Calculated properties

We ran HSE06 on r²SCAN geometries on a Zn atom (bonded to 4 O; 3.65 Å from the defect) at an O vacancy holding one H (charge -1; as H on metal; the missing O was bonded to 2 Ga and 1 Zn; nearest metals Zn at 1.4 Å, Ga at 1.4 Å, Ga at 2.0 Å, Zn at 3.4 Å and Zn at 3.7 Å) in amorphous InGaZnO4 (cooled at 3 K/ps) (remark: such values missed their lab check; a learned potential made the glass; it may ionize in a larger cell; metals trap two of the electrons, and in HSE06 such forms are almost never as stable as charge +1) and found that its ⁶⁷Zn quadrupolar coupling constant C_Q is 28.1 MHz.